Calculated properties

* MoIr2 (space group Pnma), (103) surface: DFT-r2SCAN specific surface energy 3.08 J m⁻²
* Al₄Mg₈Sr(001) surface (space group I4/mmm): DFT-r2SCAN specific surface energy 0.80 J m⁻²